First-principles data

* Ca₂(Se₂O₅)(SeO₃) (space group P1̄), (010) face, top layer O, then O, Se and Se, from the bulk band edges: DFT-HSE06 ionization energy 7.27 eV
* CoPt (space group Pmma), (001) face, top layer Pt, then Co: DFT-r2SCAN surface energy 1.77 J/m2
* Y2CuGa2 (space group C2/m), (001) surface, ending in Y over Cu and, on the other side, ending in YGa over YGa: DFT-r2SCAN mean surface energy 1.21 J/m², mean tensile surface stress averaged over directions 1.0 N/m
* Ca4TiN4 (space group P-1), self-trapped electron: DFT-r2SCAN (remark: no self-trapped carrier was found) trapping energy 0.00 eV
* InSe₃ (space group P1), P at the Se position (P_Se), 1a (0.98, 0.73, 0.35): r2SCAN+rVV10 with HSE06 band edges (remark: further charges may be stable) transition level above valence band (+1/-1) 0.41 eV, transition level below conduction band (+1/-1) 0.99 eV
* ordered Sn₀.₇₅Ge₀.₂₅O₂ (space group Immm), Ge-on-Sn antisite defect (Ge_Sn), 4f site at (0.25, 0.5, 0): DD-RSH-CAM zero phonon line (electron capture at charge +1) 2.55 eV, relaxation energy (electron capture at charge +1) 1.53 eV, mean phonon energy (electron capture at charge +1) 54 meV, lower bound on the Huang Rhys factor (electron capture at charge +1) 28.5, classical barrier to nonradiative capture (electron capture at charge +1) 0.17 eV, emission peak if radiative (electron capture at charge +1) 1.02 eV
* tungsten dinitride (space group Fd3̄m), (100) face, top layer a half layer of N, then W, from the bulk band edges: DFT-r2SCAN ionization energy 6.16 eV
* ordered ScSBr₀.₅Cl₀.₅ (space group Pmm2): r2SCAN+rVV10 nearest neighbours (Sc–Cl) 2.51 Å, nearest neighbours (Sc–S) 2.56 Å, nearest neighbours (Sc–Br) 2.64 Å
* C32H28MnO10 (space group P-1): r2SCAN+rVV10 layer thickness between outermost nuclei 11.64 Å, layer spacing in the crystal 8.50 Å, shortest contact between layers 1.92 Å
* AgInSeS (space group Cc), (010) face, top layer Ag, then InSeS, from the bulk band edges: DFT-HSE06 electron affinity 4.93 eV
* boron disulfide (space group P2₁/c), Cl at the S position (Cl_S), Wyckoff position 4e at (0.24, 0.03, 0.27): r2SCAN+rVV10 with HSE06 band edges transition level above valence band (+1/0) 0.88 eV, transition level below conduction band (+1/0) 2.38 eV, transition level above valence band (0/-1) 1.66 eV, transition level below conduction band (0/-1) 1.61 eV
* Sc₃InS (space group Pnma), (001) face, top layer Sc, then S: DFT-r2SCAN work function 3.27 eV
* KCu₄AsS₄ (space group P2₁), S monovacancy (V_S), 2a (0.34, 0.44, 0.95): DD-RSH-CAM (remark: further charges may be stable) transition level above valence band (+1/0) 0.95 eV, transition level below conduction band (+1/0) 1.84 eV
* spinel zinc indium sulfide, S-on-Zn antisite defect (S_Zn): r2SCAN with HSE06 band edges (remark: further charges may be stable) zero phonon line (electron capture at charge +1) 1.49 eV, relaxation energy (electron capture at charge +1) 0.50 eV, mean phonon energy (electron capture at charge +1) 24 meV, classical barrier to nonradiative capture (electron capture at charge +1) 0.48 eV, emission peak if radiative (electron capture at charge +1) 0.98 eV, emission width at 300 K (electron capture at charge +1) 0.39 eV
* NiPt (space group I41/amd), (001) surface, ending in NiPt over NiPt: DFT-r2SCAN tensile surface stress averaged over directions 2.5 N/m
* Ge2TeSe (space group Pmc21), (110) surface, ending in Ge2TeSe over Ge2TeSe: r2SCAN+rVV10 outer atoms move out from slab middle (Se) -0.27 Å, outer atoms move out from slab middle (Te) -0.02 Å